First-principles data

B2PAs (I-42d), -0.8% uniaxial strain along [001] / HSE06 / computed smallest direct gap: 1.927 eV / hole mass (harmonic mean over directions): 0.268 m_e / energy relative to the unstrained cell: 0.778 meV/atom / uniaxial stress, positive in tension: -2.416 GPa